Calculated properties

We ran r2SCAN+rVV10 on the reaction Al-O + NH3 → Al-NH2 + H-O of one molecule with one Al-O bond in Al3O3N with an amorphous structure (at one 1.98 Å bond picked as typical, with the attacked Al bonded to 3 O and 2 N, and the leaving O to 3 Al at angles of 88° and 123° to the bond, in the product) (remark: a learned potential made the glass; other bonds change too) and found that its Al···O separation of the attacked centre and the leaving atom is 3.94 angstrom, its d(Al–N) between the attacked atom and the N from the molecule is 2.01 angstrom, its d(N_molecule–H_transferred) is 1.97 angstrom and its distance between the leaving-group oxygen and the transferring hydrogen is 0.97 angstrom.